First-principles data

1. defect chalcopyrite Ga2MgSe4: PET-MAD-S 1.6 (machine-learned potential) second-order elastic constant C44 32.97 GPa, Hill-averaged Poisson ratio 0.252, longitudinal sound velocity vl (polycrystalline) 3.869 km/s, transverse elastic wave velocity in the polycrystal 2.227 km/s, elastic-constant Debye temperature TD 249.8 K
2. BrSbTe (P21/m, monoclinic): vdW-DF3-opt2 atomic volume 33.8 Å3/atom
3. Cs3I2N6Rb (P4, tetragonal): rMS-RPBEl atomic volume 34.9 Å3/atom
4. Cs3Cu2P2Rb (Pm, monoclinic), biaxially strained by -1.2% in the (100) plane: PBEsol+D3(BJ) calculated electronic band gap 0.77 eV
5. Rb2Na2HfTe4 (C222): MS0 average electron effective mass 1.21 m0
6. Al3AsGaN3 (P3m1, trigonal), with the lattice vectors of GaAl3N3Sb: rVV10 (remark: without LO-TO splitting) highest optical phonon frequency at Γ 742 cm^-1
7. AlAs5B2Ga2 (R3m, rhombohedral): PET-OMat-S (machine-learned potential) E_form -0.04 eV atom⁻¹
8. Pb2Rb2Se4Sr (C2/m, monoclinic): TASK average electron effective mass 0.43 m0